First-principles data

Q: What does r2SCAN give for the (120) surface of Mn₃CoRu₂As₃ in Amm2?
A: The work function is 4.3 eV.

Q: What does r2SCAN+rVV10 give for the (010) surface of Sr3Zn4Ge4 in Immm?
A: The work function is 3.7 eV.

Task: estimate the r2SCAN result for the (121) surface of Sc₃Se in Pnma.
Answer: work function 3.2 eV

Q: What does r2SCAN give for the (100) surface of YRhGe₂ in Immm?
A: The work function is 4.3 eV.

Task: estimate the r2SCAN result for the (022̄1) surface of Ti₆Ga₂O in P3̄m1.
Answer: work function 4.1 eV

Q: What does r2SCAN give for the (100) surface of Ba₃Zn₂Al in C2/c?
A: The work function is 2.3 eV.

Q: What does r2SCAN give for the (210) surface of β-Ti₃Au?
A: The work function is 3.9 eV.

Q: What does r2SCAN give for the (105) surface of Zr2Nb2Rh in I4/mmm?
A: The work function is 4.3 eV.

Q: What does r2SCAN give for the (011) surface of Sr₂Pt₂Cd in Immm?
A: The work function is 3.3 eV.

Q: What does r2SCAN give for the (111) surface of Pt₂PdSi in Pnma?
A: The work function is 5.1 eV.

Q: What does r2SCAN give for the (101) surface of ScNbB₃ in Cmcm?
A: The work function is 3.8 eV.

Task: estimate the r2SCAN result for the (101) surface of L10 MnAl.
Answer: work function 4.7 eV

Q: What does r2SCAN+rVV10 give for the (103) surface of CsAu₂Bi₂ in I4/mmm?
A: The work function is 3.6 eV.

Task: estimate the r2SCAN result for the (110) surface of Hf₄PdCu in P4/mmm.
Answer: work function 3.9 eV

Task: estimate the r2SCAN result for the (0001) surface of ScFe₆Ge₆ in P6/mmm.
Answer: work function 5.1 eV

Task: estimate the PBEsol result for the (211) surface of La₃MgN in Pm3̄m.
Answer: work function 2.6 eV

Q: What does r2SCAN give for the (101̄1) surface of TaN in P6₃/mmc?
A: The work function is 3.7 eV.
In experiments on TaN (phase not stated), the work function is 4.3 eV (film, approximate, gate metal).

Q: What does r2SCAN give for the (202̄1) surface of hexagonal Pd₂Si?
A: The work function is 4.8 eV.
As measured, Pd2Si (P-62m) has a work function of 5.1 eV (approximate mid-value of reported values).

Q: What does r2SCAN give for the (101̄2) surface of HfMoN₂ in P6₃/mmc?
A: The work function is 3.9 eV.

Task: estimate the r2SCAN result for the (11-23) surface of Ca2NiRh3 in R-3m (no spin).
Answer: work function 3.5 eV

Task: estimate the r2SCAN result for the (100) surface of NbW₄ in C2/m.
Answer: work function 3.9 eV

Task: estimate the r2SCAN result for the (112̄0) surface of Ba₃MgIr₂O₉ in P6₃/mmc.
Answer: work function 4.5 eV

Task: estimate the r2SCAN result for the (001) surface of Ac₂SnTe in I4₁/amd.
Answer: work function 3.4 eV

Q: What does r2SCAN+rVV10 give for the (11-20) surface of Fe3Al2Ge in P63/mmc?
A: The work function is 3.9 eV.

Task: estimate the r2SCAN+rVV10 result for the (021) surface of NbPt₃ in Pmmn.
Answer: work function 5.1 eV

Task: estimate the r2SCAN+rVV10 result for the (10-11) surface of La2InTe in R-3m.
Answer: work function 2.7 eV

Task: estimate the r2SCAN result for the (201) surface of Ta₂Cr₂C₃ in C2/m.
Answer: work function 3.9 eV

Task: estimate the r2SCAN result for the (101) surface of Dy₂Ta₃Ge₄ in Pnma.
Answer: work function 3.6 eV

Q: What does r2SCAN give for the (112) surface of CaYMg₆ in P4/mmm?
A: The work function is 3.6 eV.

Q: What does r2SCAN give for the (111) surface of one-dimensional long-period superstructure PdCu3 in P4/mmm?
A: The work function is 4.5 eV.

Task: estimate the LDA result for the (001) surface of vulcanite (CuTe).
Answer: work function 4.6 eV

Task: estimate the r2SCAN result for the (110) surface of L12 ScIr₃ in Pm3̄m.
Answer: work function 4.4 eV